Simulation summary

Formula; Method; Remark; Result
amorphous In51Sn35Ga14 oxide; r²SCAN; a learned potential made the glass; ε(0) 14.5
amorphous GeSbSe (atomic ratio Ge:Sb:Se = 40:29:31); r2SCAN+rVV10; a learned potential made the glass; "material density 5.329 g cm⁻³; modulus of elasticity 37.8 GPa; average atomic coordination 3.17; average bond distance 2.594 Å; energy of formation from the elements -0.00978 eV atom⁻¹"
amorphous Ga–In–Si–O (15.4 at.% Ga, 15.4 at.% In, 7.7 at.% Si and 61.5 at.% O); r2SCAN with HSE06's shift; a learned potential made the glass; n (λ = 633 nm) 1.877
amorphous CoFeTaNb (atomic ratio Co:Fe:Ta:Nb = 49:23:15:13); r²SCAN; a learned potential made the glass; "material density 10.31 g cm⁻³; average atomic coordination 12.6; average bond distance 2.658 Å; energy of formation from the elements 0.0633 eV atom⁻¹"
amorphous Hf–Sr–O–N (27.9 at.% Hf, 10.9 at.% Sr, 50.2 at.% O and 11 at.% N); r2SCAN+rVV10; a learned potential made the glass; "material density 8.026 g cm⁻³; modulus of elasticity 106 GPa; mean coordination of the cations 6.06; average bond distance 2.254 Å; energy of formation from the elements -3.24 eV atom⁻¹"
amorphous Ta–Ti–Si–O (21.7 at.% Ta, 5.1 at.% Ti, 3 at.% Si and 70.3 at.% O); r2SCAN with HSE06's shift; a learned potential made the glass; "calculated optical band gap (Tauc) 4.48 eV; n (λ = 633 nm) 2.095"
amorphous GeAsSbTe (atomic ratio Ge:As:Sb:Te = 47:14:8:31); r2SCAN with HSE06's shift; "a learned potential made the glass; this method failed a lab check: Tauc gap, between like materials"; calculated optical band gap (Tauc) 0.317 eV
amorphous Ge20Sn6Se39Te35; r2SCAN with HSE06's shift; a learned potential made the glass; n (λ = 1550 nm) 3.421